Computed values

CdSe (P42/mnm), +3.6% shear strain between [110] and [001]
functional: DFT-HSE06
computed Eg (direct): 1.592 eV
strain energy per atom: 1.545 meV per atom
shearing stress: 0.452 GPa
expt.: unstrained CdSe (P63mc): band gap 1.73 eV (bulk)

Rb3SeO4H (P-43m), on the lattice of Cs3SeO4H
functional: DFT (LDA)
computed Eg (direct): 2.690 eV

In₂MgSe₄ (I-42m), +1.6% biaxial strain in the (110) plane
functional: DFT-HSE06
cell parameter a: 5.851 Å
length of lattice vector c: 12.13 Å
calculated density: 4.559 g/cm3
average distance from each atom to its closest neighbor: 2.603 Å
shortest Mg–neighbor distance in the first coordination shell: 2.600 Å
maximum first-shell Mg–neighbour separation r_max: 2.604 Å

Al₃AsGaSb₃ (Pmm2), +0.75% biaxial strain in the (100) plane
functional: DFT-r2SCAN
remark: without LO-TO splitting
highest phonon wavenumber at q = 0 (without LO–TO splitting): 343 cm⁻¹

F₆NiSn (R-3), -2% uniaxial strain along [0001]
functional: LAK
net magnetization: 0.25 μB/atom

Ag₂BrI (P4₂cm)
functional: GW (G0W0 from HSE06)
computed Eg (direct): 3.760 eV

Mo₂Nb₂RhTa (I4mm), at 12 GPa
functional: DFT-HSE06
N(E) within ~0.4 eV of EF: 0.452 states/eV per atom

CaGaMgZn₂ (I-4m2)
functional: DFT-r2SCAN
V/N: 20.2 Å³/atom

Ag₂BiTe₄Y (P2/m), on the lattice of Na2YBiTe4
functional: DFT-r2SCAN
average distance from each atom to its closest neighbor: 3.170 Å
average distance from the Ag site to its 6 nearest neighbors: 3.192 Å

AlPt2In (Cmcm)
functional: DFT-HSE06
V/N: 17.3 Å³/atom

IO₃Rb (Pmn2₁), on the lattice of CsIO3
functional: PET-OMat-S (machine-learned potential)
remark: without LO-TO splitting
highest phonon wavenumber at q = 0 (without LO–TO splitting): 760 cm⁻¹

AgInTi₆ (Pm-3)
functional: DFT-r2SCAN
formation enthalpy: -0.08 eV per atom

AuGe₄Ni₄PdRh₂ (I4mm), +1.6% biaxial strain in the (001) plane, other dimensions held
functional: DFT-HSE06
computed band-gap energy: 0.00 eV

CoCr₂ (Fd-3m), -1.5% biaxial strain in the (111) plane
functional: PET-MAD-S 1.6 (machine-learned potential)
remark: without LO-TO splitting
highest phonon wavenumber at q = 0 (without LO–TO splitting): 430 cm⁻¹

Ag₂Ga₂S₃Te (C2), +1.5% biaxial strain in the (010) plane
functional: AM05
computed Eg (direct): 0.772 eV

HfPtZn₄ (P6/mmm)
functional: DFT-HSE06
N(E) within ~0.2 eV of EF: 0.209 states/eV per atom